Compound & Case & Theory & Remark & Log10 of the rate constant of the reaction from the adsorbed state in s⁻¹ (250 °C) \\
\hline
a-Si$_{3}$N$_{4}$ slab terminated by NH$_{2}$ (4.3 nm⁻²) and NH (4.3 nm⁻²) & reaction N-H* + Mo(PhEt)2 → N-Mo(PhEt)(PhEt·H)* (Mo(PhEt)2 = bis(ethylbenzene)molybdenum), lateral cell area 1.16 nm², under 10 Pa of gas & transition-state theory on HSE06-D3(BJ)//r²SCAN+rVV10 & r2SCAN+rVV10 missed its lab check on sticking probabilities; a lower path may exist; crowded by its periodic images; its edge-sharing tetrahedra may be unusually reactive; one patch of a glass that a learned potential made; the slab has a lower form; with estimated vibrations & -8.3 \\
amorphous SiO$_{2}$ with 4.1 OH/nm² & reaction O-[C3H9Si]* + Ir(acac)3 → O-Ir(acac)2* + [C3H9Si]acac (Ir(acac)3 = tris(acetylacetonato)iridium) at a full inhibitor layer of (dimethylamino)trimethylsilane (bound by SiMe3(NMe2) + H* → SiC3H9* + C2H7N; 2.8 per nm²), lateral cell area 1.45 nm², under 10 Pa of gas & transition-state theory on HSE06-D3(BJ)//r²SCAN+rVV10 & not checked against measurements; crowded by its periodic images; from a constrained structure, not a true saddle; one patch of a glass that a learned potential made; the slab has a lower form; with estimated vibrations & -41.8 \\
amorphous HfO2 with 6.7 OH per nm² & reaction O-[C8H11O2Si]* + Hf(NMe2)4 → O-Hf(NMe2)3* + [C8H11O2Si]NMe2* (Hf(NMe2)4 = tetrakis(dimethylamido)hafnium) at a full inhibitor layer of trimethoxy(phenyl)silane (bound by SiPh(OMe)3 + H* → SiC8H11O2* + CH4O; 2.5 per nm²), 1.19 nm² cell, gas at 10 Pa & transition-state theory on ωB97M-V//r²SCAN+rVV10 & not checked against measurements; from a constrained structure, not a true saddle; one patch of a glass that a learned potential made; with estimated vibrations & -32.6 \\
amorphous Al$_{2}$O$_{3}$ with 7.2 OH/nm² & reaction O-H* + Ru(tmm)(CO)3 → O-Ru(CO)3(tmm·H)* (Ru(tmm)(CO)3 = tricarbonyl(trimethylenemethane)ruthenium) at a full inhibitor layer of acetic acid (bound by AcOH + OH* → C2H3O2* + H2O; 5.4 per nm²), lateral cell area 1.11 nm², under 10 Pa of gas & transition-state theory on HSE06-D3(BJ)//r²SCAN+rVV10 & not checked against measurements; a surface atom is drawn up, over an unknown barrier; from a constrained structure, not a true saddle; one patch of a glass that a learned potential made; the reference layer relaxed to a lower form; the slab has a lower form; with estimated vibrations & -27.8 \\